[rigid-ion Morse (force field)] ordered Ba0.5Ca0.5SnO3 in Fm-3m, no. 225 (remark: doubtful: the cell and its end members may not have kept one structure): mixing energy relative to BaSnO3 and CaSnO3 in the Pm-3m structure = 10.93 meV/atom